First-principles data

crystal & system & theory & remark & Bader charge on core-ionised O, counting the hole's positive charge [e] & gain in QTAIM electron population of the adsorbate due to the core hole (exaggerates the charge transfer) \\
\hline
bare m-ZrO$_2$(-111) surface & O atom (bonded to C) of intact adsorbed CO, coverage 0.75 per nm² & r²SCAN on r²SCAN+rVV10 geometries & less sure, as electrons probably drifted into a level that the hole pulls down & -0.64 & 0.50 \\